DFT results

* NbAlN2 in P-3m1, (11-20) surface, 5.8 Å film: r2SCAN (remark: doubtful: it includes the strain energy of another functional's geometry) surface energy 2.42 J/m^2
* α-quartz GeO$_2$, (0001) slab, 11.4 Å thin film: PBEsol (remark: doubtful) nearest-neighbor distance averaged over all atoms 1.760 Å, shortest interatomic distance d$_{min}$ 1.754 Å
* SnBi in Cmce, (001) surface, 9.7 Å film: PBEsol WF 4.07 eV
* trigonal AuInSb$_2$ in No. 156, Hg$_\text{Au}$ defect, substitution level 1/9: r2SCAN D(E) averaged from about 0.4 eV below to about 0.4 eV above E$_F$ 0.547 states/eV per atom
* cubic GaIrLi$_2$ in No. 216, (1 1 0) slab, 6.3 Å thin film: r2SCAN computed energy band gap 0.00 eV
* orthorhombic ordered Hf$_{1.5}$Zr$_{0.5}$CN in No. 25, V$_\text{Hf}$ (q = 0) defect (site 3 of 3), 32 atoms per supercell, pure elements as reference: MACE-MPA-0 (machine-learned potential) energy of formation 4.77 eV
* rhombohedral ordered CdSe$_{0.5}$Te$_{0.5}$ in No. 160, (11$\bar{2}$0) slab, 11.1 Å thin film: PBEsol ionization energy 5.40 eV
* rhombohedral BiSbSe$_2$Te in No. 160, isolated sheet, 2-layer: PBE+D3 ionization energy 5.31 eV
* InN, (10$\bar{1}$0) slab, 9.2 Å thin film: r²SCAN+D3(BJ)-ATM surface energy 1.57 J/m^2
* WTiTe4 in P-6m2: rev-vdW-DF2 cell parameter a 3.619 Å, lattice constant c 13.85 Å
* ST12 Ge, (0 0 1) slab, H-terminated 3.6 Å slab: PBE (remark: doubtful: the cells may differ in a second way, such as a distortion that only some of them made, so their differences needn't come from the stated change) ionization energy 5.76 eV
* LaYTa2O8 in P2, Cl substituting for O (site 1 of 4), 12.5% Cl: PBE computed widest gap in the density of states around E$_F$ 3.823 eV, computed E$_{gap}$ (HOMO-LUMO) 0.114 eV
* rhombohedral SbTiO$_3$ in No. 160, (11$\bar{2}$0) slab, 5.6 Å thin film: PBEsol magnetization M 0.20 μ_B/atom
* Pd4GeSi in P-6: PBE D(E) averaged from about 0.4 eV below to about 0.4 eV above E$_F$ 0.229 states/eV per atom
* tetragonal SnZrBa$_2$O$_6$ in No. 123: PBEsol cell parameter a 4.163 Å, lattice constant c 8.256 Å
* hexagonal MoNbSe$_4$ in No. 187, Mo$_\text{Nb}$ (q = 0) defect, 24-atom host supercell: PBE (remark: doubtful) D(E) averaged from about 0.4 eV below to about 0.4 eV above E$_F$ 0.320 states/eV per atom